hexagonal BRh(10-10) surface (space group P63/mmc) (8.7 Å thick) was studied in DFT (r2SCAN), where its computed energy gap equals 0.00 eV.